With WC, we obtain for the (101) surface of CsK in P4/mmm (11.7 Å film) a density of electronic states g(E) within roughly 0.2 eV on either side of the Fermi level of 0.930 states/eV per atom.

With PBE+D3, we obtain for an Al<sub>2</sub>Zn(001) slab in Immm, #71 (8.5 Å thick) a density of electronic states g(E) within roughly 0.2 eV on either side of the Fermi level of 0.355 states/eV per atom.

With DFT-PBE, we obtain for a (100) slab of SnSrP (ca. 9 Å thick, in the ordered crystal's own setting) a density of electronic states g(E) within roughly 0.2 eV on either side of the Fermi level of 0.355 states/eV per atom.

Calculations on TaTiC2 in P4/mmm with DFT-PBEsol yield a density of electronic states g(E) within roughly 0.2 eV on either side of the Fermi level of 0.294 states/eV per atom and an average band velocity magnitude at E<sub>F</sub> of 6.998 10⁵ m/s.

Calculations on the (11-20) surface of InBNSb in R3m (9.0 Å film) with DFT (LDA) yield a density of electronic states g(E) within roughly 0.2 eV on either side of the Fermi level of 0.286 states/eV per atom.

Calculations on a Ni<sub>2</sub>PdCo<sub>2</sub>(110) slab in I4mm, #107 (5.3 Å thick) with vdW-DF-cx yield a density of electronic states g(E) within roughly 0.2 eV on either side of the Fermi level of 1.406 states/eV per atom, a spin polarisation in the vicinity of the Fermi level of -74.79 % and a largest atomic spin magnetic moment of 1.895 μ_B.

With DFT-PBEsol, we obtain for a CrTiCN(11-20) slab in R3m, #160 (7.4 Å thick) (remark: not the ground state) a density of electronic states g(E) within roughly 0.2 eV on either side of the Fermi level of 0.601 states/eV per atom, a spin polarisation in the vicinity of the Fermi level of 10.22 % and a largest atomic spin magnetic moment of 1.089 μ_B.

With DFT-PBEsol, we obtain for the (100) surface of CoB in Pnma (10.2 Å film) (remark: doubtful) a density of electronic states g(E) within roughly 0.2 eV on either side of the Fermi level of 0.545 states/eV per atom.

With DFT-PBEsol, we obtain for a WTa(010) slab in Cmmm, #65 (13.7 Å thick) a density of electronic states g(E) within roughly 0.2 eV on either side of the Fermi level of 0.815 states/eV per atom.

Calculations on TiZr<sub>3</sub>N<sub>2</sub> in Amm2, #38 with DFT-PBEsol yield a density of electronic states g(E) within roughly 0.2 eV on either side of the Fermi level of 0.521 states/eV per atom.

Calculations on a Ti<sub>2</sub>HfN<sub>2</sub>O(110) slab in I4mm, #107 (8.7 Å thick) with DFT-PBEsol yield a density of electronic states g(E) within roughly 0.2 eV on either side of the Fermi level of 0.504 states/eV per atom.

Calculations on a WTi(100) slab in Cmmm, #65 (9.4 Å thick) with DFT-r2SCAN yield a density of electronic states g(E) within roughly 0.2 eV on either side of the Fermi level of 1.345 states/eV per atom.